## Y2AlSi2 [Immm]
HISS results
average DOS within approximately ±0.2 eV of the Fermi level: 0.341 states/eV per atom

## BaAu2GaGe [I-4m2]
PBEsol+D3(BJ) results
average DOS within approximately ±0.2 eV of the Fermi level: 0.447 states/eV per atom

## Ti4Al3 [I4/mmm]
DFT (PBEsol) results
average DOS within approximately ±0.2 eV of the Fermi level: 1.030 states/eV per atom
modulus of rigidity (Hill average): 40.68 GPa
Hill-averaged Young's modulus: 108.9 GPa
elastic modulus C11: 217.1 GPa
elastic modulus C12: 26.94 GPa
elastic modulus C13: 95.46 GPa

## BaCuAlSi2 [I-4m2], +1.6% uniaxial deformation along [001]
DFT-LDA results
average DOS within approximately ±0.2 eV of the Fermi level: 0.270 states/eV per atom
strain energy Es: 1.814 meV atom⁻¹
uniaxial stress (tension positive): 1.506 GPa

## cobalt monosilicide [P2_1/c]
optB88-vdW results
average DOS within approximately ±0.2 eV of the Fermi level: 0.176 states/eV per atom

## Sn2PbSi [I-42d]
r2SCAN+SOC results
average DOS within approximately ±0.2 eV of the Fermi level: 0.054 states/eV per atom

## Zn3Al2 [I4/mmm]
DFT (PBEsol) results
average DOS within approximately ±0.2 eV of the Fermi level: 0.274 states/eV per atom
ħω_p (directional average): 10.90 eV
ħω_p,ab: 11.09 eV
ωp ∥ c: 10.52 eV
(ρλ)_avg over directions: 6.494 10⁻¹⁶ Ω m²
in-plane ρλ product: 6.292 10⁻¹⁶ Ω m²

## Hf4Co [I4/m], P = 6 GPa
HSE06 hybrid DFT results
average DOS within approximately ±0.2 eV of the Fermi level: 0.678 states/eV per atom

## Ti7Au [P4/mmm]
HSE06 hybrid DFT results
average DOS within approximately ±0.2 eV of the Fermi level: 0.832 states/eV per atom

## Cu2Ge [P-62m]
DFT (PBEsol) results
average DOS within approximately ±0.2 eV of the Fermi level: 0.295 states/eV per atom

## TaPd2P2 [P-3m1], on the lattice of ZrPd2P2
HSEsol results
average DOS within approximately ±0.2 eV of the Fermi level: 0.360 states/eV per atom

## Pd5Ag [P4/mmm]
DFT-LDA results
average DOS within approximately ±0.2 eV of the Fermi level: 1.590 states/eV per atom

## Cr2Co [Fd-3m], -1.5% biaxial strain in the (111) plane
mBEEF results
remark: doubtful: the average over energy may be far from the value at the Fermi level itself, and can even change the other way
average DOS within approximately ±0.2 eV of the Fermi level: 0.853 states/eV per atom

## Ir2ZnSi [P4/mmm]
HISS+SOC results
average DOS within approximately ±0.2 eV of the Fermi level: 0.249 states/eV per atom

## MgYSn2 [P4/mmm]
vdW-DF results
average DOS within approximately ±0.2 eV of the Fermi level: 0.494 states/eV per atom
Fermi-surface average of vF: 7.114 10⁵ m/s

## HfAgZn4 [P4/mmm]
WC results
average DOS within approximately ±0.2 eV of the Fermi level: 0.365 states/eV per atom

## TaNbCN [R3m]
LDA (VWN) results
average DOS within approximately ±0.2 eV of the Fermi level: 0.286 states/eV per atom
Fermi-surface average of vF: 7.712 10⁵ m/s

## cobalt distannide [Fm-3m], +0.5% (001) biaxial strain
WC results
average DOS within approximately ±0.2 eV of the Fermi level: 0.579 states/eV per atom
Fermi-surface average of vF: 5.623 10⁵ m/s
strain energy Es: 0.590 meV atom⁻¹
mean in-plane normal stress in the tension-positive convention: 0.954 GPa

## beta-elemental tin [I4_1/amd], +0.5% uniaxial deformation along [001]
DFT (PBEsol) results
average DOS within approximately ±0.2 eV of the Fermi level: 0.468 states/eV per atom
Fermi-surface average of vF: 12.73 10⁵ m/s
strain energy Es: 0.146 meV atom⁻¹
uniaxial stress (tension positive): 0.359 GPa

## LaPdO4 [P-1]
r2SCAN meta-GGA results
remark: doubtful: the cells may be in different spin or electronic states, so their differences needn't come from the stated change
average DOS within approximately ±0.2 eV of the Fermi level: 0.622 states/eV per atom

## tungsten diarsenide [C2/m]
WC results
average DOS within approximately ±0.2 eV of the Fermi level: 0.393 states/eV per atom

## Ti2PtPdGa2 [P-6m2], P = 16 GPa
r2SCAN-L results
average DOS within approximately ±0.2 eV of the Fermi level: 0.567 states/eV per atom

## RbTaF3 [Pm-3m], -0.75% (001) biaxial strain
DFT (PBEsol) results
average DOS within approximately ±0.2 eV of the Fermi level: 1.066 states/eV per atom
strain energy Es: 0.638 meV atom⁻¹
mean in-plane normal stress in the tension-positive convention: -0.997 GPa

## GaAl2Sb3 [Immm]
WC results
average DOS within approximately ±0.2 eV of the Fermi level: 0.354 states/eV per atom

## Ru2PtCuAl4 [C222]
r2SCAN meta-GGA results
average DOS within approximately ±0.2 eV of the Fermi level: 0.561 states/eV per atom

## Y4NO3 [Pm-3m]
DFT (PBEsol) results
average DOS within approximately ±0.2 eV of the Fermi level: 0.275 states/eV per atom
modulus of rigidity (Hill average): 112.6 GPa
Hill-averaged Young's modulus: 276.6 GPa
elastic modulus C11: 377.0 GPa
elastic modulus C12: 65.58 GPa
elastic modulus C44: 90.46 GPa

## CuTlO2 [R-3m]
TASK results
average DOS within approximately ±0.2 eV of the Fermi level: 0.617 states/eV per atom
Fermi-surface average of vF: 1.358 10⁵ m/s

## SrAgZnGa [R3m], with the lattice vectors of SrPdZnGa
r2SCAN meta-GGA results
average DOS within approximately ±0.2 eV of the Fermi level: 0.444 states/eV per atom
Fermi-surface average of vF: 6.231 10⁵ m/s
ħω_p (directional average): 5.145 eV
ħω_p,ab: 5.952 eV
(ρλ)_avg over directions: 14.88 10⁻¹⁶ Ω m²
in-plane ρλ product: 11.40 10⁻¹⁶ Ω m²

## MoPd4 [R-3m], -0.75% (0001) biaxial strain
HSE06 hybrid DFT results
average DOS within approximately ±0.2 eV of the Fermi level: 0.799 states/eV per atom
strain energy Es: 2.007 meV atom⁻¹
mean in-plane normal stress in the tension-positive convention: -3.251 GPa

## AuSn [Fddd]
WC results
average DOS within approximately ±0.2 eV of the Fermi level: 0.465 states/eV per atom
energy relative to the P63/mmc phase: 25.29 meV atom⁻¹

## AlB2-type hafnium diboride [P6/mmm], +1.5% uniaxial deformation along [11-20]
WC results
average DOS within approximately ±0.2 eV of the Fermi level: 0.097 states/eV per atom

## IrO2 [P42/mnm], +2% uniaxial strain along [110]
r2SCAN meta-GGA results
average DOS within approximately ±0.2 eV of the Fermi level: 0.491 states/eV per atom
ħω_p (directional average): 3.796 eV
(ρλ)_avg over directions: 12.39 10⁻¹⁶ Ω m²
strain energy Es: 5.911 meV atom⁻¹
uniaxial stress (tension positive): 8.714 GPa